Calculated properties

Crystal	Space group	System	Method	Remark	Result
p(2×2) asymmetric-dimer reconstruction of clean Si(100)	-	C atom (bonded to H and 2 C, and to Si of the surface; one of 2 alike) of intact adsorbed aniline, coverage 0.85 per nm²	r2SCAN ΔSCF on r2SCAN+rVV10 geometries	not checked against measurements	core-electron binding-energy shift of C 1s relative to C bonded to H and 2 C in aniline vapour, averaged over 2 such atoms -0.19 eV; initial-state part of the C 1s shift (relative to C bonded to H and 2 C in gaseous aniline, a mean over 2 such atoms) 1.76 eV; final-state (screening) part of the C 1s shift (relative to C bonded to H and 2 C in gaseous aniline, a mean over 2 such atoms) -1.95 eV
(101)-oriented alpha-cristobalite SiO2 with 4.9 Q3 Si-OH surface sites per nm²	-	band of the bend of OH bonded to Si (mixed with the Si-O stretch of OH bonded to Si; the higher in wavenumber of 2 such; 2 modes per cell) at the reacting site after the step Hf-O-H* + HfCl4 → Hf-O-HfCl3* + HCl (earlier: HfCl4 binds at O-H and loses Cl as HCl, then H2O replaces the grafted group's Cl with OH, releasing HCl (three times)), 1.6 nm² cell	r2SCAN+rVV10	not checked against measurements; the product may have lower forms	absolute IR intensity A per cell (E-field perpendicular to the surface) 220 km/mol
reaction Mo(CH2CHCH2)Cp(CO)2* + O* → Mo(cyclo[CCHCHCHCH])(CH2CHCH2)(CO)2* + OH* on Mo(110) precovered with 4.6 O per nm²	-	1.75 nm² cell	rev-vdW-DF2	the barrier may be too high, as the path starts above the reactants' lowest state	length of the breaking C-H bond in the transition state 1.45 Å; hydrogen-oxygen distance in the activated complex (bond being formed) 1.20 Å; magnitude of the imaginary vibrational wavenumber at the saddle point, slab kept rigid 1262 cm⁻¹; Q_ads^TS (Bader, net) -3.79 e; zero-point energy correction to the forward activation energy -0.17 eV
clean NiAl(110) surface with an adsorbed Re_3 cluster	-	unreacted with the surface	RPBE	the same calculation in r2SCAN+rVV10 missed its lab check	flat-lying to heaped or upright conversion energy 1.27 eV
amorphous In-Zn oxide (In:Zn = 1:5)	-	In atom (bonded to 6 O; 3.47 Å from the defect) at an O vacancy holding one H (charge -1; as H on metal; the missing O was bonded to 1 In and 3 Zn; nearest metals Zn at 1.7 Å, Zn at 1.9 Å, In at 2.1 Å, Zn at 2.6 Å and Zn at 2.9 Å)	r2SCAN meta-GGA	not checked against measurements; a learned potential made the glass; it may ionize in a larger cell; metals trap two of the electrons, and in HSE06 such forms are almost never as stable as charge +1; without the cell's charged background, about 0.2 eV higher per unit of positive charge; with the core hole its sign may differ	In 1s BE shift (initial state only) vs. mean In BE of the defect-free film -0.06 eV; initial-state In 1s core-level binding energy shift relative to the same atom in the defect-free structure -0.13 eV
pristine Cu(110)	-	ordered monolayer of the amine C6H7N (R-NH2 → RNH2*, R = phenyl), 3.72 molecules per nm², 1 per cell	rev-vdW-DF2	-	average number of bonds anchoring the adsorbate to the surface 1 per molecule; N_ads–Cu_surf bond distance 2.13 Å
wurtzite GaN	P63mc	Na on Ga's site, charge -2, C3v symmetry, local vibrational mode: the 7th highest of 7, mainly a stretch of N-Na, in a phonon gap	r2SCAN meta-GGA	-	fraction of the mode's kinetic energy on one N atom 2.20 Å from the defect Na atom 0.60; mode kinetic energy fraction on the defect Na 0.15
C_N near the interface of pseudomorphic Al0.25Ga0.75N on GaN(0001)	-	4.2 Å into the GaN from interface 1, the Ga face, (0001), of GaN against Al0.25Ga0.75N	HISS	one site in one model; the same calculation in HSE06 missed its lab check	ε(+1/0) − E_VBM, GaN 0.42 eV; ε(0/-1) − E_VBM, GaN 1.11 eV
aqueous process that converts H2O2 + In(OH)2(NHInCl2(H2O))(H2O) to InCl2(OOH)(H2O) + In(OH)2(NH2)(H2O)	-	undissociated molecules at 1 mol/L in pure water, no explicit solvent	PBE0-D3(BJ)/SMD//B3LYP-D4	checked against only a few measurements	Gibbs free energy of reaction at 25 °C 24.9 kJ/mol
amorphous mixed oxide of indium, gallium and zinc in the atomic proportions 1:4:1	-	H atom (neighbours Ga at 1.56 Å (which has 3 O); nearest O at 2.37 and 2.48 Å) at an O vacancy holding two H (charge 0; as two H on metals; the missing O was bonded to 2 Ga and 1 Zn; nearest metals Ga at 1.8 Å, Ga at 2.4 Å, Zn at 2.6 Å, Ga at 3.0 Å and Ga at 3.6 Å)	LAK on r2SCAN geometries	such values missed their lab check, which had only other elements; a learned potential made the glass; includes a lasting rearrangement of the glass	NQCC C_Q for ²H 0.077 MHz; EFG asymmetry parameter η 0.15
Ru-doped 2H-MoS2 (P63/mmc) with 4.17% of Mo sites substituted (7.7×10²⁰ cm⁻³)	-	bulk layered crystal, periodic array of neutral dopants, at the undoped r2SCAN+rVV10 lattice, a competing form, site symmetry -6m2	r2SCAN+rVV10	not checked against measurements	relative energy with respect to the preferred configuration with site symmetry mm2 0.23 eV; average distance from Ru to its nearest neighbors 2.376 Å; Ru offset from the regular lattice position 0.00 Å; magnetic moment per impurity atom 1.99 Bohr magnetons
hydrogenated amorphous silicon, with 10% H (modelled as H12Si108)	-	reaction Si-H + H2S → Si-SH + H2 of one molecule with one Si-H bond, at one 1.5 Å bond picked as typical, with the attacked Si bonded to 1 H and 3 Si, and the leaving H to 1 Si	r2SCAN on r2SCAN+rVV10 geometries	barely checked against measurements; a learned potential made the glass; other bonds change too; probably about 0.2 eV too low, to judge by coupled cluster on molecules; includes the molecule's move from another atom, where it may react more easily	ETS − E(lowest state of the molecule beside the bond) 2.21 eV
C	Fd-3m	Na on C's site, charge -1, spin 1, about C2v symmetry	r2SCAN on HSE06 geometries	-	N↑ − N↓ summed over all C atoms 1.90 electrons; N↑ − N↓ summed over all Na atoms 0.10 electrons
MeOH adsorbed on fluorinated α-Al2O3(1-102), with 8.2 terminal F and 8.2 bridging F per nm²	-	coverage 0.82 per nm², intact	r2SCAN+rVV10	the surface is metastable, as it has a lower form; a bond of the surface opens	distortion energy of the surface on adsorption 1.01 eV; ΔE_def of the adsorbate 0.10 eV; adsorbate-slab interaction energy, excluding deformation energies -3.32 eV; non-local van der Waals contribution to the adsorption energy -0.15 eV; ΔZPE_ads 0.10 eV; largest harmonic wavenumber of the adsorbed species 3200 cm⁻¹
interstitial H in amorphous In-Sn oxide (In:Sn = 1:1)	-	mean over sites	DD-PBE0	a learned potential made the glass; not checked against measurements; some of its traps are shallow in r2SCAN, and may ionise in a larger cell	E_CBM - E(+1/-1) -0.64 eV; depth of the ε(+1/-1) transition level below the CBM, after any downhill hop at each charge -0.66 eV
a-GeO2	-	reaction Ge-O + CH3OH → Ge-OCH3 + H-O of one molecule with one Ge-O bond, at one 1.75 Å bond picked for a low transition state, with the attacked Ge bonded to 4 O, and the leaving O to 2 Ge at an angle of 113° to the bond	r2SCAN+rVV10	this method missed its lab check on reaction energies; a learned potential made the glass; the attacked bond doesn't fully break	energy of reaction from the separated gas molecule and glass, negative when energetically favored -0.68 eV
substitutional niobium on an molybdenum site in a-MoN	-	mean over sites	PBEsol on r2SCAN geometries	not checked against measurements; a learned potential made the glass; sites were chosen for an easy hop of the host's atom	energy barrier for hopping into an adjacent Mo vacancy 0.90 eV
amorphous In-Zn-O with In:Zn = 1:2	-	Zn atom (neighbours O at 1.92, 1.93 and 1.94 Å; H at 1.64 Å; nearest metal In at 2.92 Å; 1.64 Å from the defect) at an O vacancy holding one H (charge +1; as H on metal; the missing O was bonded to 2 In and 1 Zn; nearest metals Zn at 1.8 Å, In at 2.0 Å, In at 2.3 Å, In at 3.2 Å and Zn at 3.5 Å)	r2SCAN meta-GGA	not checked against measurements; a learned potential made the glass; without the cell's charged background, about 0.2 eV higher per unit of positive charge; with the core hole its sign may differ	Zn 1s BE shift (initial state only) vs. mean Zn BE of the defect-free film 0.63 eV; initial-state Zn 1s core-level binding energy shift relative to the same atom in the defect-free structure 1.07 eV
TiN(111) with NH adsorbed at 100% of the lattice positions that the next N atoms would occupy	-	Ti atom (in Cl2Ti; bonded to 2 Cl, and to 3 N of the surface) of the adsorbed product of the step N-TiCl3* + H → N-TiCl2* + HCl (earlier: TiCl4 binds at N-H and loses Cl as HCl), coverage 1.08 per nm²	PBEsol ΔSCF on r2SCAN+rVV10 geometries	its lab check passed, but had no case like this; an idealized termination; its calibration, in a metal, may not carry over; the product may have lower forms; less sure for a transition metal in a compound	EB(Ti 2p3/2) (EF = 0, calibrated to one experimental line) 455.26 eV
complex of one oxygen vacancy and 2 fluorine atoms near the a-La2O3/a-HfO2 interface	-	0.5 Å into the amorphous HfO2 from interface 1	HISS	one site in one model; a metastable level in HSE06; the glass itself may hold the carrier; includes a wider rearrangement of the stack; its depth differs with its charge; the same calculation in HSE06 missed its lab check	E(+1/0) − EV, with EV of amorphous La2O3 0.75 eV
amorphous mixed oxide of indium, gallium and zinc in the atomic proportions 3:2:1	-	O atom (bonded to 1 In, 1 Ga and 1 Zn; 2.54 Å from the defect) at an O vacancy with one H 2.0 Å away (charge -1; as H on metal; the missing O was bonded to 3 In and 1 Ga; the metals nearest to the vacant site are Ga at 1.8 Å, In at 1.8 Å, In at 2.2 Å, In at 2.4 Å and Ga at 3.8 Å)	LAK on r2SCAN geometries	such values missed their lab check; a learned potential made the glass; it may ionize in a larger cell; metals trap two of the electrons, and in HSE06 such forms are almost never as stable as charge +1	oxygen-17 quadrupolar coupling C_Q 4.90 MHz
amorphous In-Ga-O with In:Ga = 1:2	-	O atom (bonded to 1 In and 2 Ga; 3.17 Å from the defect) at interstitial H (charge +1; as a hydroxyl; nearest metals Ga at 2.4 Å, Ga at 2.5 Å, In at 3.0 Å, Ga at 3.2 Å and Ga at 3.3 Å)	LAK on r2SCAN geometries	such values missed their lab check; a learned potential made the glass; includes a lasting rearrangement of the glass	oxygen-17 quadrupolar coupling C_Q 4.94 MHz
antiferrodistortive TiSrO3	-	Ru atom occupying a Ti lattice site (Ru_{Ti}), net spin 3 μB at charge +1 and 2 μB at charge 0	DD-r2SCAN + one-dimensional multiphonon theory with HSE06 coupling	the carrier changes its orbital on the way; depends on the cell's size; may include a distortion of the host itself; from an extrapolated curve; other routes probably dominate; such values missed their lab check badly, and real capture can be far faster	electron trapping cross-section at 300 K, direct multiphonon mechanism, trap charge +1 before capture 3e-16 cm²
SiGe (F-43m) with V replacing 1.56% of the Si atoms (3.7×10²⁰ cm⁻³)	-	ordered alloy, periodic array of neutral dopants, at the undoped r2SCAN lattice, site symmetry -43m	r2SCAN meta-GGA	not checked against measurements	average distance from V to its nearest neighbors 2.458 Å; V offset from the regular lattice position 0.00 Å; magnetic moment per impurity atom 2.5 Bohr magnetons; ⟨dNN⟩ of the replaced atom in the pure host 2.402 Å
amorphous mixed oxide of indium, gallium and zinc in the atomic proportions 1:3:2	-	O atom (bonded to 2 In and 2 Ga; 3.40 Å from the defect) at interstitial H (charge +1; as a hydroxyl; nearest metals Zn at 2.5 Å, Zn at 2.5 Å, In at 2.6 Å, In at 2.7 Å and In at 2.8 Å)	HSE06 on r2SCAN geometries	such values missed their lab check; a learned potential made the glass	oxygen-17 quadrupolar coupling C_Q -2.91 MHz
amorphous In-Zn-O with In:Zn = 1:3	-	O atom (bonded to 1 In and 3 Zn; 3.46 Å from the defect) at an O vacancy (charge +2; the missing O was bonded to 4 Zn; nearest metals Zn at 1.8 Å, Zn at 1.9 Å, Zn at 2.0 Å, Zn at 2.1 Å and Zn at 3.0 Å)	LAK on r2SCAN geometries	such values missed their lab check; a learned potential made the glass	oxygen-17 quadrupolar coupling C_Q 0.92 MHz
amorphous Ga-Zn-O with Ga:Zn = 1:1	-	Ga atom (bonded to 4 O; 3.95 Å from the defect) at interstitial H (charge -1; as H on metal; nearest metals Zn at 1.7 Å, Zn at 1.7 Å, Ga at 2.6 Å, Ga at 3.0 Å and Zn at 3.4 Å)	r2SCAN meta-GGA	such values missed their lab check; a learned potential made the glass; the structure isn't a minimum in HSE06; usually not the lowest form at this charge	gallium-71 quadrupolar coupling C_Q 16.2 MHz; EFG asymmetry parameter η 0.46
amorphous InGaZnO4 with an amorphous SiO2 overlayer	-	Zn atom (bonded to 4 O at 1.95 to 2.19 Å and 1 Cl at 2.38 Å; bonded to the added Cl; 2.2 Å into the amorphous InGaZnO4 from the interface) at an O vacancy with added Cl (charge +1; 3.3 Å into the amorphous InGaZnO4 from the interface) in a stack	HSE06 ΔSCF	atoms' shifts narrowly missed their lab check; one small model of the interface; includes a wider rearrangement of the stack	ΔEB(Zn 2p) relative to the same atom in the defect-free system 0.79 eV
GaInZnO4	R3m	Re atom occupying an In lattice site (Re_{In}), ordered model, charge +1, 3 unpaired electrons	r2SCAN + T-matrix	not checked against measurements; the defect's scattering is probably a little low; a charged defect's resonance can depend on the cell's size; leaves out scattering by the defect's spin or reorientation; the real, disordered material conducts heat much less well	lowest-lying phonon scattering resonance frequency, phase-shift derived, sharp or broad 2.6 THz
polar orthorhombic (Pca21) ZrO2 with Nb on 6.25% of the cation sites and N on 3.12% of the anion sites	-	stress-free, one quasi-random Zr30Nb2O62N2 cell, uniform polarization reversal with oxygen crossing the cation planes, through Pbcm	HSE06 on r2SCAN+rVV10 geometries	not checked against measurements	switching barrier Eb 158.1 meV per formula unit
[Ir(cyclo-CCHCHCHCH)(CH2CHCHCH2)] adsorbed on the (100) surface of iridium	-	-	rev-vdW-DF2	an adsorbate's ring lies on the surface, and has nearly left its metal	net QTAIM charge on the adsorbate -0.21 e; ΔΦ upon adsorption (1 adsorbate per 1.86 nm²) -0.94 eV; highest-frequency harmonic mode of the adsorbate 3116 cm⁻¹
Cl on O's site in amorphous In-Ga oxide (In:Ga = 3:1)	-	mean over sites	HSE06 hybrid DFT	a learned potential made the glass; not checked against measurements; the sites that gave a value needn't be typical; some of the neutral vacancies are shallow in r2SCAN, and may ionise in a larger cell	Fermi level, counted upwards from the conduction band minimum, at which the ion takes two electrons and parts into a neutral O vacancy and a distant ion (charge +1) 0.92 eV